DFT results

1. In2Al2As3Sb (space group Pmm2): PET-MAD-S 1.6 (machine-learned potential) formation energy -0.4 eV/atom
2. Hf4ZrTiN4 (space group Pm): LAK (remark: doubtful: it includes the strain energy of another functional's geometry) formation energy -1.5 eV/atom
3. rhombohedral Sn₂GeSi (space group R3m, No. 160), Sn_Si (q = 0) defect, 28-atom simulation cell, with respect to the elemental phases: MACE-MPA-0 (machine-learned potential) formation energy 0.0 eV
4. orthorhombic niobium titanium silicide NbTi₃Si₄ (space group Pmmm, No. 47), Nb_Ti (q = 0) defect (next to 8 Si and 4 Ti), 32-atom simulation cell, with respect to the elemental phases: PET-OMAD-S (machine-learned potential) formation energy 0.4 eV
5. trigonal WSiC₂ (space group P3m1, No. 156), v_C (q = 0) defect (next to 4 W), 32-atom simulation cell, with respect to the elemental phases: PBEsol formation energy 0.0 eV
6. rhombohedral Co₃NiPd₄ intermetallic (space group R3̄m, No. 166): PBEsol density of states within about 0.4 eV of the Fermi level 1.236 states/eV per atom, spin polarisation near the Fermi level -69.41 %, largest spin moment on one atom 1.916 μB, energy of mixing from CoPd and NiPd in the R-3m structure -0.284 meV/atom
7. rhombohedral InGaAsBi (112̄0) (space group R3m, No. 160), d_slab = 13.2 Å: r2SCAN electron affinity 4.1 eV
8. rhombohedral SiSn (space group R3̄m, No. 166): PBEsol (remark: doubtful) density of states within about 0.2 eV of the Fermi level 0.245 states/eV per atom, mean Fermi velocity 4.702 10⁵ m/s
9. rhombohedral magnesium silver copper antimonide Mg₂AgCuSb₂ (space group R3m, No. 160): PBE lattice constant a 4.533 Å, lattice constant c 22.26 Å
10. α-cristobalite-like CO₂ (100) (space group P4₁2₁2, No. 92), d_slab = 4.1 Å: PBE calculated band gap 4.7 eV
11. In2SeS (space group R3m), sheet, 4 layers: PBE+D3(BJ) mean distance to the nearest neighbour 2.598 Å, height between the outermost atoms 29.82 Å, mean spacing of the layers 8.183 Å
12. D022 Al₃Nb: optB88-vdW density of states within about 0.2 eV of the Fermi level 0.129 states/eV per atom
13. rhombohedral AlInPSb (space group R3m, No. 160): PBEsol volume 27 Å³/atom
14. trigonal VSi₃C₄ (space group P3m1, No. 156), B_C defect (site 4 of 4), 1-in-16 replacement: r2SCAN (remark: doubtful: it includes the strain energy of another functional's geometry) substitution energy 1.9 eV
15. 6H-ZnS, v_S (q = 0) defect (site 2 of 3), 36-atom simulation cell: PBE calculated widest gap near the Fermi level 1.838 eV, calculated gap between filled and empty levels 1.838 eV [experiment: undoped ZnS (6H, P63mc): band gap 3.84 eV]
16. ZrO2 (space group Pca21): LDA (remark: doubtful: it includes the strain energy of another functional's geometry) formation energy -3.9 eV/atom [experiment: ZrO2 (monoclinic, P21/c): formation enthalpy -1100 kJ/mol (298 K)]